Computed values

Crystal & Symmetry & Case & Functional & Remark & Result \\
\hline
cubic rhodium aluminide & Pm3̄m, #221 & unsupported nanowire of diameter 1.16 nm with its axis along [100], made, 24 atoms per unit cell, composition Al₁₂Rh₁₂, T = 300 K, transport along the wire axis, projected onto atomic spheres & r²SCAN & - & share of the ballistic conductance (on the undercoordinated atoms) 75.0 % \\
CoSi2 & Fm-3m & free-standing 3.01 nm thick (110) film, 16 atomic layers, 300 K, current along [1-10], by projection on atomic spheres & r²SCAN & - & share of the ballistic conductance (layer 1 from the top, Co/Si) 7.8 %; share of the ballistic conductance (layer 2 from the top, Co/Si) 5.3 %; share of the ballistic conductance (layer 3 from the top, Co/Si) 5.5 %; share of the ballistic conductance (layer 4 from the top, Co/Si) 6.2 %; share of the ballistic conductance (layer 5 from the top, Co/Si) 6.1 %; share of the ballistic conductance (layer 6 from the top, Co/Si) 6.2 % \\
cubic tantalum & Im3̄m, #229 & unsupported (110) film with a thickness of 1.4 nm, made, 6-layer slab at 300 K, current in the [11̄1̄] direction, from site projections within atomic spheres & r²SCAN & - & share of the ballistic conductance (layer 1 from the top) 18.5 %; share of the ballistic conductance (layer 2 from the top) 14.3 %; share of the ballistic conductance (layer 3 from the top) 17.2 % \\
CuAl2 & I4/mcm & free-standing 1.48 nm diameter [100] nanowire, 72 atoms per repeat, as Al48Cu24, 300 K, current along the wire, by projection on atomic spheres & r²SCAN & partly reconstructed from the ideal cut; the k-mesh may miscount a channel & share of the ballistic conductance (on the undercoordinated atoms) 53.0 % \\
cubic ruthenium aluminide & Pm3̄m, #221 & unsupported (110) film with a thickness of 2.95 nm, made, 14 atomic planes, ordered array of 7.9 F adatoms per nm² on the upper surface, at 300 K, current flow in the [001] direction, resolved by projecting onto atom-centered spheres & r²SCAN & magnetic here, unlike the bulk, perhaps spuriously; functionals differ widely on its moments & share of the ballistic conductance (layer 6 from the top, Al/Ru) 7.5 %; share of the ballistic conductance (layer 7 from the top, Al/Ru) 7.1 %; share of the ballistic conductance (layer 8 from the top, Al/Ru) 7.2 %; share of the ballistic conductance (layer 9 from the top, Al/Ru) 7.4 %; share of the ballistic conductance (layer 10 from the top, Al/Ru) 7.2 %; share of the ballistic conductance (layer 11 from the top, Al/Ru) 7.3 % \\
CoAl & Pm-3m & free-standing 1.2 nm thick (110) film, 6 atomic layers, with 8.9 Cl atoms/nm² adsorbed in an ordered layer on the top face, 300 K, current along [001], by projection on atomic spheres & PBEsol & the adsorbed atoms are so close that they probably repel and overlap & share of the ballistic conductance (layer 6 from the top, Al/Co) 29.7 % \\
cubic molybdenum & Im3̄m, #229 & unsupported (110) film with a thickness of 1.12 nm, made, 5 atomic planes, ordered array of 7.1 N adatoms per nm² on the upper surface, at 300 K, current flow in the [11̄1̄] direction, resolved by projecting onto atom-centered spheres & r²SCAN & - & share of the ballistic conductance (on the adsorbed N) 1.5 %; share of the ballistic conductance (layer 1 from the top) 21.3 %; share of the ballistic conductance (layer 2 from the top) 14.1 %; share of the ballistic conductance (layer 3 from the top) 14.9 %; share of the ballistic conductance (layer 4 from the top) 15.6 %; share of the ballistic conductance (layer 5 from the top) 32.6 % \\
cubic nickel monoaluminide & Pm3̄m, #221 & unsupported (111) film with a thickness of 1.07 nm, made, 13 atomic layers, Al-terminated on both sides, ordered H adlayer of 7.1 atoms/nm² on the top surface, T = 300 K, transport along [101̄], projected onto atomic spheres & r²SCAN & - & share of the ballistic conductance (layer 12 from the top, Ni) 12.7 %; share of the ballistic conductance (layer 13 from the top, Al) 2.5 % \\
Pt & Fm-3m & free-standing 0.93 nm diameter [111] nanowire, 31 atoms per repeat, 300 K, current along the wire, by projection on atomic spheres & PBEsol & very sensitive to the Fermi level & share of the ballistic conductance (on the undercoordinated atoms) 81.0 % \\
tetragonal niobium phosphide & I4₁md, #109 & unsupported (100) film with a thickness of 0.5 nm, made, 3-layer slab at 300 K, current in the [010] direction, from site projections within atomic spheres & r²SCAN & magnetic here, unlike the bulk, perhaps spuriously; functionals differ widely on its moments & share of the ballistic conductance (layer 1 from the top, Nb/P) 36.9 %; share of the ballistic conductance (layer 2 from the top, Nb/P) 26.3 % \\
cubic iridium & Fm3̄m, #225 & unsupported (100) film with a thickness of 0.77 nm, made, 4 atomic planes, ordered array of 6.7 O adatoms per nm² on the upper surface, at 300 K, current flow in the [011] direction, resolved by projecting onto atom-centered spheres & r²SCAN & - & share of the ballistic conductance (on the adsorbed O) 4.3 %; share of the ballistic conductance (layer 1 from the top) 26.4 %; share of the ballistic conductance (layer 2 from the top) 21.4 %; share of the ballistic conductance (layer 3 from the top) 20.8 %; share of the ballistic conductance (layer 4 from the top) 27.1 % \\
tetragonal tantalum phosphide & I4₁md, #109 & unsupported nanowire of diameter 0.77 nm with its axis along [110], made, 14 atoms per unit cell, composition Ta₇P₇, T = 300 K, transport along the wire axis, projected onto atomic spheres & r²SCAN & partly reconstructed from the ideal cut & share of the ballistic conductance (on the undercoordinated atoms) 90.0 % \\
cubic niobium & Im3̄m, #229 & unsupported nanowire of diameter 0.79 nm with its axis along [100], made, 9 atoms/cell, 300 K, I ∥ wire axis, site-projected within atomic spheres & r²SCAN & magnetic here, unlike the bulk, perhaps spuriously; functionals differ widely on its moments; another spin state competes; the k-mesh may miscount a channel & share of the ballistic conductance (on the undercoordinated atoms) 95.0 % \\
cubic rhodium metal & Fm3̄m, #225 & unsupported (110) film with a thickness of 1.75 nm, made, 13-layer slab at 300 K, current in the [11̄0] direction, from site projections within atomic spheres & r²SCAN & magnetic here, unlike the bulk, perhaps spuriously; functionals differ widely on its moments & share of the ballistic conductance (layer 7 from the top) 8.5 % \\
tetragonal molybdenum disilicide & I4/mmm, #139 & unsupported (001) film with a thickness of 1.17 nm, made, 9 atomic layers thick, terminated on each side by Si 1.29 Å above the next Mo plane before relaxation, ordered top-side Cl adsorption at 9.7×10¹⁴ atoms/cm², [010] transport at 300 K, resolved by projection onto atom-centered spheres & r²SCAN & the adsorbed atoms are so close that they probably repel and overlap & share of the ballistic conductance (layer 6 from the top, Si) 1.0 %; share of the ballistic conductance (layer 7 from the top, Si) 0.7 %; share of the ballistic conductance (layer 8 from the top, Mo) 25.5 %; share of the ballistic conductance (layer 9 from the top, Si) 8.2 % \\
Ru & P63/mmc & free-standing 2.99 nm thick (0001) film, 14 atomic layers, 300 K, current along [11-20], by projection on atomic spheres & r²SCAN & - & share of the ballistic conductance (layer 7 from the top) 7.2 % \\
tetragonal tungsten disilicide & I4/mmm, #139 & unsupported (101) film with a thickness of 1.19 nm, made, atomic layers: 12, termination: Si on W (both surfaces), as-cut outer layer spacing: 0.99 Å, temperature: 300 K, current direction: [010], projection: atomic spheres & r²SCAN & - & share of the ballistic conductance (layer 1 from the top, Si) 3.9 %; share of the ballistic conductance (layer 2 from the top, W) 24.6 %; share of the ballistic conductance (layer 3 from the top, Si) 1.0 %; share of the ballistic conductance (layer 4 from the top, Si) 1.7 %; share of the ballistic conductance (layer 5 from the top, W) 17.6 %; share of the ballistic conductance (layer 6 from the top, Si) 1.3 % \\
IrAl & Pm-3m & free-standing 4.02 nm thick (110) film, 19 atomic layers, 300 K, current along [001], by projection on atomic spheres & r²SCAN & - & share of the ballistic conductance (layer 1 from the top, Al/Ir) 11.5 %; share of the ballistic conductance (layer 2 from the top, Al/Ir) 7.6 %; share of the ballistic conductance (layer 3 from the top, Al/Ir) 5.2 %; share of the ballistic conductance (layer 4 from the top, Al/Ir) 3.9 %; share of the ballistic conductance (layer 5 from the top, Al/Ir) 3.8 %; share of the ballistic conductance (layer 6 from the top, Al/Ir) 3.9 % \\
orthorhombic nickel monosilicide & Pnma, #62 & unsupported nanowire of diameter 1.07 nm with its axis along [001], made, 42 atoms per unit cell, composition Ni₂₁Si₂₁, T = 300 K, transport along the wire axis, projected onto atomic spheres & r²SCAN & partly reconstructed from the ideal cut & share of the ballistic conductance (on the undercoordinated atoms) 72.0 % \\
cubic tungsten & Im3̄m, #229 & unsupported nanowire of diameter 0.76 nm with its axis along [100], made, 9 atoms/cell, 300 K, I ∥ wire axis, site-projected within atomic spheres & r²SCAN & - & share of the ballistic conductance (on the undercoordinated atoms) 94.0 % \\
RuSi & Pm-3m & free-standing 1.09 nm thick (111) film, 13 atomic layers, both faces Si-terminated, 300 K, current along [10-1], by projection on atomic spheres & r²SCAN & - & share of the ballistic conductance (layer 1 from the top, Si) 3.1 %; share of the ballistic conductance (layer 2 from the top, Ru) 17.1 %; share of the ballistic conductance (layer 3 from the top, Si) 2.8 %; share of the ballistic conductance (layer 4 from the top, Ru) 12.3 %; share of the ballistic conductance (layer 5 from the top, Si) 2.4 %; share of the ballistic conductance (layer 6 from the top, Ru) 10.6 % \\
TiSi2 & Fddd & free-standing 2.98 nm thick (001) film, with a the shortest axis and c the longest, 14 atomic layers, 300 K, current along [1-10], by projection on atomic spheres & r²SCAN & - & share of the ballistic conductance (layer 7 from the top, Ti/Si) 7.4 % \\
MoP & P-6m2 & free-standing 1.18 nm diameter [0001] nanowire, 24 atoms per repeat, as Mo12P12, 300 K, current along the wire, by projection on atomic spheres & r²SCAN & another spin state competes & share of the ballistic conductance (on the undercoordinated atoms) 60.0 % \\
VSi2 & P6222 & free-standing 0.84 nm thick (0001) film, 4 atomic layers, 300 K, current along [11-20], by projection on atomic spheres & r²SCAN & magnetic here, unlike the bulk, perhaps spuriously & share of the ballistic conductance (layer 1 from the top, V/Si) 27.3 %; share of the ballistic conductance (layer 2 from the top, V/Si) 27.6 %; share of the ballistic conductance (layer 3 from the top, V/Si) 23.1 %; share of the ballistic conductance (layer 4 from the top, V/Si) 22.0 % \\
hexagonal osmium & P6₃/mmc, #194 & unsupported (101̄0) film with a thickness of 3.09 nm, made, thickness 26 atomic layers, osmium outermost on each face, cut 0.79 Å above the subsurface layer, 300 K, current flow in the [12̄10] direction, resolved by atomic-sphere projection & r²SCAN & magnetic here, unlike the bulk, perhaps spuriously; functionals differ widely on its moments & share of the ballistic conductance (layer 7 from the top) 3.4 %; share of the ballistic conductance (layer 8 from the top) 3.2 %; share of the ballistic conductance (layer 9 from the top) 3.3 %; share of the ballistic conductance (layer 10 from the top) 3.5 %; share of the ballistic conductance (layer 11 from the top) 3.5 %; share of the ballistic conductance (layer 12 from the top) 3.4 % \\
PtAl & P213 & free-standing 2.19 nm thick (100) film, 18 atomic layers, both faces Al/Pt-terminated and cut 0.92 Å above the next Al/Pt layer, 300 K, current along the less conductive in-plane <100> axis, by projection on atomic spheres & r²SCAN & - & share of the ballistic conductance (layer 7 from the top, Al/Pt) 3.3 %; share of the ballistic conductance (layer 8 from the top, Al/Pt) 3.4 %; share of the ballistic conductance (layer 9 from the top, Al/Pt) 3.0 %; share of the ballistic conductance (layer 10 from the top, Al/Pt) 3.3 %; share of the ballistic conductance (layer 11 from the top, Al/Pt) 3.5 %; share of the ballistic conductance (layer 12 from the top, Al/Pt) 4.0 % \\
hexagonal tantalum nitride & P6̄m2, #187 & unsupported (0001) film with a thickness of 0.43 nm, made, conduction along [112̄0] at 300 K, decomposed by atomic-sphere projection, 3 layers of atoms, each face ending in tantalum & r²SCAN & magnetic here, unlike the bulk, perhaps spuriously; functionals differ widely on its moments & share of the ballistic conductance (layer 1 from the top, Ta) 48.6 %; share of the ballistic conductance (layer 2 from the top, N) 2.8 % \\
cubic scandium trialuminide & Pm3̄m, #221 & unsupported (100) film with a thickness of 1.02 nm, made, 5 atomic layers, Al-terminated on both sides, ordered N adlayer of 6 atoms/nm² on the top surface, T = 300 K, transport along [010], projected onto atomic spheres & r²SCAN & - & share of the ballistic conductance (on the adsorbed N) 7.6 %; share of the ballistic conductance (layer 1 from the top, Al) 7.3 %; share of the ballistic conductance (layer 2 from the top, Al/Sc) 37.8 %; share of the ballistic conductance (layer 3 from the top, Al) 10.1 %; share of the ballistic conductance (layer 4 from the top, Al/Sc) 27.0 %; share of the ballistic conductance (layer 5 from the top, Al) 10.2 % \\
CoSi & P213 & free-standing 1.1 nm thick (100) film, 20 atomic layers, both faces Co/Si-terminated and cut 0.87 Å above the next Co/Si layer, with 5.2 O atoms/nm² adsorbed in an ordered layer on the top face, 300 K, current along the more conductive in-plane <100> axis, by projection on atomic spheres & r²SCAN & magnetic here, unlike the bulk, perhaps spuriously & share of the ballistic conductance (on the adsorbed O) 1.1 %; share of the ballistic conductance (layer 1 from the top, Co) 4.3 %; share of the ballistic conductance (layer 2 from the top, Si) 0.3 %; share of the ballistic conductance (layer 3 from the top, Si) 0.9 %; share of the ballistic conductance (layer 4 from the top, Co) 6.6 %; share of the ballistic conductance (layer 5 from the top, Co) 5.0 % \\
WC & P-6m2 & free-standing 1.54 nm diameter [2-1-10] nanowire, 52 atoms per repeat, as W26C26, 300 K, current along the wire, by projection on atomic spheres & r²SCAN & magnetic here, unlike the bulk, perhaps spuriously; functionals differ widely on its moments; its moments gain little, and may vanish with more k-points; the k-mesh may miscount a channel & share of the ballistic conductance (on the undercoordinated atoms) 69.0 % \\
tetragonal niobium arsenide & I4₁md, #109 & unsupported (001) film with a thickness of 0.59 nm, made, asymmetric slab of 4 atomic layers, Nb-terminated top surface with an ordered Cl adlayer at 8.3 atoms/nm², T = 300 K, transport along the lower-conductance in-plane <100> direction, projected onto atomic spheres & r²SCAN & - & share of the ballistic conductance (on the adsorbed Cl) 3.3 %; share of the ballistic conductance (layer 1 from the top, Nb) 49.2 %; share of the ballistic conductance (layer 2 from the top, As) 4.6 %; share of the ballistic conductance (layer 3 from the top, Nb) 27.3 %; share of the ballistic conductance (layer 4 from the top, As) 15.6 % \\
PtSi & Pnma & free-standing 1.12 nm thick (100) film, 16 atomic layers, both faces Si-terminated and cut 0.96 Å above the next Pt layer, 300 K, current along [010], by projection on atomic spheres & r²SCAN & - & share of the ballistic conductance (layer 7 from the top, Pt) 7.0 %; share of the ballistic conductance (layer 8 from the top, Si) 2.1 % \\